a free-standing (100) film of 6 cation layers cut from polar orthorhombic (Pca21) HfO2, polar axis c, bare; LDA on r²SCAN+rVV10 geometries (remark: not checked against measurements; it may have no barrier to the lower form; only metastable); E_surf (mean of both faces) 1.91 J/m^2; energy with respect to the bulk monoclinic (P21/c) phase 551.1 meV per cation; magnitude of the vacuum-level offset between the two faces 0.00 eV
T-phase (P42/nmc) Hf0.5Zr0.5O2 (112) film with 8 layers of metal ions and vacuum on both sides, planes indexed in a 3.6 × 3.6 × 5.2 Å lattice, alternating hafnium and zirconium planes, 2 Cl replacing oxygen at each of 1 site(s) per 37 Å² per face; r²SCAN on r²SCAN+rVV10 geometries (remark: not checked against measurements; it may have no barrier to the lower form; only metastable); E_surf (mean of both faces, relative to the crystal and free HCl and H2O at 0 K) 0.53 J/m^2; energy with respect to the bulk monoclinic (P21/c) phase and isolated HCl and H2O molecules at 0 K 265.6 meV per cation; magnitude of the vacuum-level offset between the two faces 0.11 eV